Computed values

At the DFT-PBEsol level, MoPt2-type VNi2 shows a density of electronic states g(E) within roughly 0.2 eV on either side of the Fermi level of 0.849 states/eV per atom and an average electron speed at the Fermi level of 3.505 10⁵ m/s.
Measurements on TiC (Fm-3m) find a mean surface energy of 1.19 J/m² (polycrystal). At the rVV10 level, the (0001) surface of TiC [P63/mmc] (12.9 Å film) (remark: doubtful: it includes the strain energy of another functional's geometry) shows a specific surface energy of 1.93 J/m².
At the PBEsol+D3(BJ) level, the (100) surface plane of Ga3AsSb2 [I-4m2] (4.2 Å film) (remark: doubtful: it includes the strain energy of another functional's geometry) shows a specific surface energy of 0.74 J/m².
At the MACE-MPA-0 (machine-learned potential) level, the (11-20) surface plane of ScAlN2 [R-3m] (4.5 Å film) shows a specific surface energy of 2.58 J/m².